Calculated properties

[r2SCAN + a Boltzmann size-effect model] B19 WIr, monocrystalline with (111) top facet, current flow along [1-10], zero surface specularity (remark: not checked against measurements; its bulk resistivity comes from a calculation that missed its lab check): thin-film resistivity at 295 K and 5 nm thickness = 19.7 μΩ cm, thin-film resistivity at 295 K and 10 nm thickness = 15.7 μΩ cm, thin-film resistivity at 295 K and 20 nm thickness = 13.6 μΩ cm
[ωB97M-V//ωB97X-D3(BJ)] gaseous SiH2(OH), name: dihydrido(hydroxo)silicon (remark: not checked against measurements): first vertical ionization energy = 8.19 eV, adiabatic IE = 7.17 eV, EA (vertical) = 0.57 eV, adiabatic electron affinity E_ea = 1.24 eV, anion vertical detachment energy = 1.92 eV
[HSE06] 3C-SiC (space group F-43m), Se substituting for C (remark: a further charge may be stable): highest stable charge state = 2 e, lowest stable defect charge state = 0.00 e
[transition-state theory on HSE06-D3(BJ)//r2SCAN+rVV10] H-capped silicon (100)-(2×1) surface, one H on each atom of the dimers, B2H6 adsorbed, 1.18 nm² of surface per supercell (remark: not checked against measurements): decadic logarithm of the molecular desorption rate constant in s⁻¹ at 150 °C = 12.6, decadic logarithm of the molecular desorption rate constant in s⁻¹ at 250 °C = 13.0
[r2SCAN+rVV10] P4mm PbTiO3(001) slab between two RuO2-terminated SrRuO3(001) electrodes held at the same potential, 13 cation planes with PbO outermost, SrRuO3 (Pm-3m perovskite) strained to the film's in-plane cell, sharp-interface monodomain model (remark: not checked against measurements; a band edge is near the Fermi level in r2SCAN+rVV10, so carriers may spill into the film): out-of-plane E-field in the film (negative if depolarizing) = -4.4 MV/cm
[transition-state theory on r2SCAN+rVV10] bare Cu(111), (cyclopentadienyl)tris(dimethylamido)hafnium adsorbed on a full inhibitor layer of butyl(dimethylamino)dimethylsilane (bound by SiMe2(nBu)(NMe2) → SiC8H20N* + ½ H2; 1.3 per nm²), 1.48 nm² cell, gas at 10 Pa (remark: not checked against measurements; with estimated vibrations): log10(θ) at adsorption-desorption equilibrium for the intact molecule, 250 °C, reactions ignored = -7.1
[harmonic transition-state theory on RPBE//rev-vdW-DF2] the reaction Ru(EtCp)(dmpd)* → Ru(CH3C(CH)CHC(CH2)CH3)(EtCp)* + H* on Ru(0001) precovered with 3.8 NH per nm², 1.59 nm² cell, dmpd: 2,4-dimethylpentadienyl (remark: any barrier to entering the layer is left out; may be too fast, as any rise to the separated fragments isn't counted): log₁₀ of the reaction probability per gas-surface collision at 300 °C, without blocking by the layer = -27.0
[r2SCAN+rVV10] lone aluminum atom on a free-standing one-layer 1T-SnS2 membrane with one missing S atom in the top face, adatom binding site reached from the lower side (remark: this method missed its lab check): height above the mid-plane of the sheet = -0.78 Å
[transition-state theory on r2SCAN+rVV10] amorphous Si3N4 surface with 4.3 NH2 nm⁻² and 4.3 NH nm⁻², reaction N-H* + Ru(EtCp)2 → N-Ru(EtCp)* + EtCpH (Ru(EtCp)2 = bis(ethylcyclopentadienyl)ruthenium) at a full inhibitor layer of acetic acid (bound by AcOH + NH2* → C2H3O2* + NH3; 4.3 per nm²), 1.16 nm² supercell, gas pressure 10 Pa (remark: not checked against measurements; a spectator ligand has slipped on or left its metal; its edge-sharing tetrahedra may be unusually reactive; one patch of a glass that a learned potential made; the slab has a lower form; with estimated vibrations): Arrhenius activation energy of the surface reaction starting from the adsorbed state at 250 °C = 2.94 eV, log10 of the first-order pre-exponential factor for reaction of the adsorbed species in s⁻¹ at 250 °C = 12.9, log k (base 10, k in s⁻¹) for the surface reaction from the adsorbed state at 250 °C = -15.4, log k_b (base 10, backward reaction, s⁻¹) at 250 °C = 6.6, log10 of the fraction of impinging molecules that react at 250 °C = -26.5
[r2SCAN] monoclinic HfO2 (space group P21/c), pair made of Nb substituting for Hf and H in an interstitial position, charge +1, C1 symmetry, local vibrational mode: the highest of 2, mainly a stretch of O-H: mode kinetic energy fraction on the defect H = 0.94, fraction of the mode's kinetic energy on one O atom 0.98 Å from the defect H atom = 0.06
[r2SCAN] Sn on W's site in amorphous WN, mean over sites (remark: a learned potential made the glass): Bader charge on the Sn atom = 1.17 e, Bader volume of Sn = 14.9 Å^3, magnetic moment of the tin atom, m(Sn) = 0.0 μ_B, nearest-neighbour distance from Sn = 2.15 Å
[HSE06] InAs, Be substituting for In, in the q = -1 charge state: diagonal element of the isotropic on-site force-constant matrix of Be = 5.6 eV/Å²
[rev-vdW-DF2] Cr on Mo's site beside O on S's site in free-standing monolayer 2H-MoS2 (remark: its spin or shape changed in this method; not checked against measurements): formation energy when neutral (from bcc Cr, O2 gas, bcc Mo and α-S) = -0.53 eV
[HSE06 on r2SCAN+rVV10 geometries] Be-doped rocksalt Al0.67Sc0.33N with 18.8% cation substitution and charge-compensating vacancies on 6.25% of the nitrogen sites, relaxed lattice parameters and positions (zero stress), one Al23Sc16Be9N45 SQS, no configurational averaging (remark: the same calculation in r2SCAN+rVV10 missed its lab check): ΔE relative to wurtzite = 86.1 meV per formula unit
[RPBE//rev-vdW-DF2] CH4 adsorption on Ru/Si-terminated CsCl-type RuSi(110) (remark: the same calculation in rev-vdW-DF2 missed its lab check): binding energy to the surface (negative if bound) = 0.08 eV
[r2SCAN] TiN (space group Fm-3m), self-supporting film (orientation (100), thickness 0.64 nm), thickness: 3 atomic layers, adsorbate: Cl (ordered, top side only), coverage: 5.6 atoms/nm²: Cl height above the topmost atom of the film = 2.25 Å, shortest Cl(ads)–Ti interatomic distance = 2.25 Å
[r2SCAN+rVV10] fluorinated monoclinic ZrO2(001), with 7.5 bridging F per nm², after adsorbing 1.9 HF per nm², 1.07 nm² cell: mean Bader charge before modification of surface O bonded to 1 H of the added atoms = -1.19 e, mean atoms-in-molecules (AIM) Bader charge after the modification for surface O having 1 added H in its coordination shell = -1.29 e, avg. O-Zr back bond length, surface before modification, intact bonds, surface O with 1 added H = 1.951 Å, average backbond length to Zr after the modification for surface O bound to 1 of the added H (intact backbonds only) = 2.102 Å
[LAK on r2SCAN geometries] amorphous InGaZnO4 (cooled at 270 K/ps), Ga atom (bonded to 4 O at 1.81 to 1.90 Å), defect-free, quenched sample 1 (remark: such values missed their lab check; a learned potential made the glass): C_Q(⁷¹Ga) = 18.2 MHz
[rev-vdW-DF2] *CH3CH2CH → *CH3CH2C + *H on Al3Ta(110) (Al-terminated) (remark: not checked against measurements): ΔE_rxn (species adsorbed separately) = 0.55 eV
[harmonic transition-state theory on optB88-vdW//rev-vdW-DF2] Al(CH3)2(ads) → Al(CH3)(ads) + CH3(ads) on Ni(111) (remark: the same calculation in rev-vdW-DF2 missed its lab check on barriers): log10 k_fwd (s⁻¹) at 200 °C = 12.1, log10 k_fwd (s⁻¹) at 300 °C = 12.2, log10 k_fwd (s⁻¹) at 400 °C = 12.2, common logarithm of the rate constant of the back reaction in s⁻¹ per site, at 300 °C and unit coverages = 8.7
[TASK] regular Si-Si bond with added F near the interface of SiO2 on Si(001), at a depth of 0.2 Å in amorphous SiO2 from interface 2 (remark: one site in one model; the passivant doesn't stay bonded at the defect; the same calculation in HSE06 missed its lab check): ε(+1/-1) − E_VBM, Si = 0.43 eV
[ωB97M-V//ωB97X-D3(BJ)] gas-phase electron-impact dissociative ionization e + ReO2(NH2) → ReO(NH2)⁺ + O + 2e (remark: not checked against measurements): thermodynamic threshold energy at 0 K = 15.13 eV
[rev-vdW-DF2] Mo(CO)3 adsorbed on Mo/Si-terminated tetragonal MoSi2(110): smallest bond length between Mo of the adsorbate and Si of the surface = 2.46 Å, shortest Mo_ads–Mo_surf distance = 2.92 Å, smallest bond length between C of the adsorbate and Mo of the surface = 1.98 Å, smallest bond length between C of the adsorbate and Si of the surface = 2.43 Å, smallest bond length between O of the adsorbate and Mo of the surface = 2.42 Å, r_max(Mo–C), adsorbate-internal bonds = 2.17 Å
[HSE06 on r2SCAN geometries] amorphous indium gallium zinc oxide with an atomic ratio of In:Ga:Zn = 1:1:4, O atom (bonded to 2 Ga and 1 Zn; 2.66 Å from the defect) at an O vacancy holding one H (charge -1; as H on metal; the missing O was bonded to 1 In, 1 Ga and 1 Zn; nearest metals Ga at 2.0 Å, In at 2.1 Å, Zn at 2.4 Å, In at 3.2 Å and Zn at 3.5 Å) (remark: such values missed their lab check; a learned potential made the glass; it may ionize in a larger cell; metals trap two of the electrons, and in HSE06 such forms are almost never as stable as charge +1): electric quadrupole coupling constant C_Q of the O-17 nucleus = -3.86 MHz
[r2SCAN-D4//ωB97X-D3(BJ)] gas-phase dissociative electron attachment e⁻ + AsHEt → AsEt⁻ + H (remark: not checked against measurements): thermodynamic threshold energy at 0 K = 2.11 eV
[r2SCAN] amorphous ternary oxide containing gallium and zinc in a mole ratio of 1 to 5, O atom (bonded to 1 Ga and 2 Zn; 3.00 Å from the defect) at interstitial H (charge -1; as a hydroxyl; nearest metals Zn at 2.5 Å, Zn at 2.6 Å, Zn at 2.7 Å, Zn at 3.0 Å and Zn at 3.0 Å) (remark: such values missed their lab check; a learned potential made the glass; it may ionize in a larger cell; metals trap two of the electrons, and in HSE06 such forms are almost never as stable as charge +1): electric quadrupole coupling constant C_Q of the O-17 nucleus = 4.74 MHz, η (EFG) = 0.44
[CCSD(T)//ωB97X-D3(BJ)] gas-phase proton-transfer reaction TaBr5 + HI → TaBr4I + HBr (remark: the same calculation in ωB97M-V missed its lab check on transition metals' reaction enthalpies): Δ_rH(298 K) = 7.6 kJ mol⁻¹
[r2SCAN+rVV10] AlN(10-10), outermost Al atoms each bonded to one NH2, outermost N atoms each bonded to one H, reaction N-AlEt2* + NH3 + NH3 → N-AlEt(NH2)* + C2H6 + NH3 (co-reactant's ligand exchange; following N-H* + AlEt3 → N-AlEt2* + C2H6; the grafted Al is bonded to one N and one NH2 of the surface), slab model with a 0.93 nm² lateral cell (remark: this method missed its lab check on barriers; a higher saddle may lie on the way; a lower path may exist): activation barrier relative to the adsorbed state = 1.76 eV, ΔE_TS with reactants at infinite separation as reference = 0.89 eV, reverse activation barrier measured from the adsorbed final state = 2.43 eV
[RPBE] Σ77 (645)[11-2] symmetric tilt grain boundary in fcc Ir (remark: not checked against measurements): separation energy = 3.26 J/m^2
[scalar-relativistic r2SCAN] isolated neutral Kr–Rb atom pair, lowest electronic state found, interaction energy divided by the bare nuclear Coulomb repulsion (remark: not checked against measurements): screening function at r = 2.2 Å = 0.000483, screening function at r = 2.4 Å = 0.000275, screening function at r = 2.6 Å = 0.000153, screening function at r = 2.8 Å = 8.46e-05, screening function at r = 3 Å = 4.68e-05, screening function at r = 3.25 Å = 2.31e-05
[PBE0-D3(BJ)//ωB97X-D3(BJ)] gas-phase dissociation MoOCl(NMe2) → MoCl(NMe2) + O (remark: not checked against measurements; a ground state's spin is unsure): BDE(0 K) = 6.31 eV
[ωB97X-D3(BJ)] gaseous Sn(SiCl3)Cl3⁻, doublet, anion of: trichloro(trichlorosilyl)tin: internuclear separation R(Sn–Si) = 2.700 Å, length of the shortest bond between central Sn and ligand Cl = 2.384 Å, longest Sn–Cl distance from the central atom to a ligand = 2.457 Å, minimum Cl-Sn-Cl angle = 98 deg, widest Cl–Sn–Cl angle = 101 deg, smallest chlorine–tin–silicon angle = 93 deg